Calculated properties

crystal & space group & case & method & remark & result & lab value \\
\hline
PdH & R3m & - & r2SCAN & - & density 10.22 g/cm³; energy above competing phases 49 meV/atom; cohesive energy 3.28 eV/atom; states at Fermi level 0.22 per eV per atom & PdH (Fm-3m): cohesive energy = 3.29 eV per atom \\
RbYAs4O12 & P-31m & temperature: 300 & Boltzmann equation in PET-MAD, on a structure that the potential relaxed and DFT didn't & - & mean lattice thermal conductivity at 300 K by the Boltzmann equation in a learned potential 7.01 W/(m K); lattice thermal conductivity in its best direction at 300 K by the Boltzmann equation in a learned potential 9.84 W/(m K); lattice thermal conductivity in its worst direction at 300 K by the Boltzmann equation in a learned potential 1.36 W/(m K); ratio of the best direction's lattice thermal conductivity to the worst's at 300 K by the Boltzmann equation in a learned potential 7.25; mean lattice thermal conductivity with one isotope of each element at 300 K by the Boltzmann equation in a learned potential 7.06 W/(m K); mean width of the phonons, as a share of their frequency, at 300 K by the Boltzmann equation in a learned potential 1.2 % & - \\
NdVO4 & P21/c & - & r2SCAN & - & energy of formation -3.22 eV per atom & - \\
CaC & C2/m & - & r2SCAN & - & energy of formation -0.12 eV per atom & - \\
LiRh6BeP3 & P-6m2 & - & linear response in PBEsol & - & electron-phonon coupling λ 0.35 & - \\
LiThBiO & P4/nmm & temperature: 300 & Boltzmann equation in PET-MAD, on a structure that the potential relaxed and DFT didn't & - & mean lattice thermal conductivity at 300 K by the Boltzmann equation in a learned potential 5.19 W/(m K); lattice thermal conductivity in its best direction at 300 K by the Boltzmann equation in a learned potential 6.63 W/(m K); lattice thermal conductivity in its worst direction at 300 K by the Boltzmann equation in a learned potential 2.30 W/(m K); ratio of the best direction's lattice thermal conductivity to the worst's at 300 K by the Boltzmann equation in a learned potential 2.89; mean lattice thermal conductivity with one isotope of each element at 300 K by the Boltzmann equation in a learned potential 5.29 W/(m K); mean width of the phonons, as a share of their frequency, at 300 K by the Boltzmann equation in a learned potential 1.5 % & - \\
GaGeSbO6 & P42nm & - & HSE06 & - & net moment 0.00 μB per atom & - \\
ZrGeSb & Pnma & wavelength: 633, thickness: 10 & PBEsol, from the optical spectrum & - & plasma energy of the free electrons 3.48 eV & - \\
wurtz-kesterite Cu2ZnSiSe4 & - & - & r2SCAN+rVV10 & - & lowest optical vibration at Γ 51 cm⁻¹; highest vibration at Γ, with the longitudinal shift 420 cm⁻¹ & - \\
CaBr2 & Pnma & - & r2SCAN & - & net moment 0.00 μB per atom & - \\
NaPt2Se3 & R-3m & - & r2SCAN+rVV10 & without LO-TO splitting & top optical phonon 228 cm⁻¹ & - \\
CrB-type NbB & - & - & r2SCAN, from the Fermi surface & - & mean plasma frequency 4.91 eV & - \\
RbCuTe & Pnma & - & HSE06 & - & computed least direct gap 1.33 eV & - \\
LiBe2Zn2P3 & R-3m & - & r2SCAN & - & volume 15.6 Å³ per atom & - \\
InBF4 & F-43m & - & the Bethe-Salpeter equation (on r2SCAN's bands) & - & binding energy of the lowest singlet exciton by the Bethe-Salpeter equation 1.381 eV; height of the first bright exciton above the lowest singlet 0.000 meV; total oscillator strength of the first bright exciton 16.49 per nm³; best-polarised oscillator strength of the first bright exciton 16.5 per nm³; height of the lowest singlet exciton above the lowest triplet 1831.6 meV & - \\
ZrSn2 & Fddd & - & r2SCAN & - & volume 22.8 Å³ per atom & - \\